DFT results

bare Si0.5Ge0.5(100), with buckled dimers (p(2×2)), surface Ge atom (bonded to 3 Si, and to B of the adsorbate; 0.4 Å below the adsorbate-free surface's top heavy atom) beside reacted BCl3 (split into BCl2 (on Ge) and Cl (on Si)), coverage 0.82 per nm²
functional: HSE06 ΔSCF on r2SCAN+rVV10 geometries
remark: its lab check passed, but had no case like this; one random arrangement of the alloy; a 3p hole stands in for the 3d one; other products may be lower
Ge 3d5/2 BE (vs. E_vac of the adsorbate-free surface, one-point calibration to experiment): 34.06 eV
Ge 3d5/2 binding energy shift relative to the substrate peak: 0.12 eV

bare Ge(100) in the p(2×2) buckled-dimer reconstruction, surface Ge atom (bonded to 3 Ge, and to Hf of the adsorbate; 0.4 Å below the adsorbate-free surface's top heavy atom) beside the adsorbed product of the step Hf(NMe2)3* → Hf(NMe2)2* + NMe2* (earlier: Hf(NMe2)4 dissociates at its bond to NMe2), 0.78 nm⁻² coverage
functional: HSE06 ΔSCF on r2SCAN+rVV10 geometries
remark: its lab check passed, but had no case like this; a 3p hole stands in for the 3d one; the product may have lower forms
Ge 3d5/2 BE (vs. E_vac of the adsorbate-free surface, one-point calibration to experiment): 33.60 eV
Ge 3d5/2 binding energy shift relative to the substrate peak: -0.22 eV